Computed values

MgCd2ZnO4 [Imma], N on O's site, site 8i at 0.23 0.25 0.49; r²SCAN with HSE06 band edges; number of unpaired spins in charge state +1: 2; number of unpaired spins in charge state 0: 1; number of unpaired spins in charge state -1: 0.00
Er2MgSe4 [Fd-3m], Zr on Er's site; r²SCAN+rVV10 with HSE06 band edges (remark: further charges may be stable; 4f levels left out); ε(0/+) − Ev: 1.67 eV; Ec − ε(0/+): 0.51 eV
beta-SiC, Ge_C center; HSE06; ε(+/2+) − Ev: 0.04 eV; Ec − ε(+/2+): 2.19 eV; ε(0/+) − Ev: 0.48 eV
YAgTe2 [P-421m], interstitial H; DD-RSH-CAM; ε(-/+) − Ev: 0.76 eV; Ec − ε(-/+): 0.75 eV
samarium copper germanide (SmCu₂Ge₂) [I4/mmm], (001) surface, top layer Sm, then Ge and, on the other side, top layer Ge, then 2 Cu; r²SCAN; mean E_surf: 1.57 J m-2; mean tensile surface stress τ (in-plane average): -0.3 N/m
ytterbium copper tungsten oxide (YbCuW₂O₈) [P2/c], (010) surface, top layer 4 O, then Yb; r²SCAN; WF: 5.22 eV
Na₂MgSi₅O₁₂ pyroxene, Na_Mg center, in the growth that favours it most; r²SCAN with HSE06 band edges (remark: further charges may be stable); energy of defect formation with the Fermi level at the gap centre: 0.29 eV
ordered Cd₀.₅Zn₀.₅Te [R3m], Hᵢ center, in the growth that favours it most; r²SCAN+rVV10 with HSE06 band edges; energy of defect formation with the Fermi level at the gap centre: 2.07 eV